Calculated properties

formula	symmetry	system	functional	remark	result
WSe2	P63/mmc	2H polytype, in tension along [10-10], other stresses relaxed	r²SCAN+rVV10	-	lateral strain in the [-12-10] direction at 30% elongation -4.6 %; lateral strain in the [-12-10] direction at 32.5% elongation -4.8 %
iridium thermal ALD on the Ir(100) surface by alternating Ir(CH2CHCH2)3 and N2H4 pulses	-	doses: 10 Pa for 2 s then 100 Pa for 10 s, with 5 s purges	a mean-field microkinetic model on rev-vdW-DF2 (worse than guessing on published processes)	this model missed its lab check; the model has no sink for the precursor's carbon, so any that stays limits growth; saturation is unsure, as dense layers rebuild the surface; self-limited growth	net GPC (Ir, 400 °C) 0.89 atoms/nm²